{"compound": "CsAg2BrCl2", "space_group": "Cmcm", "method": "rev-vdW-DF2", "remark": "doubtful: it includes the strain energy of another functional's geometry", "heat of formation [eV per atom]": -1.04}